At the r²SCAN level, a Zr2NiP(10-1) slab (P2_1/m) (terminated by NiP over 2 Zr) shows a surface energy of 1.81 J/m².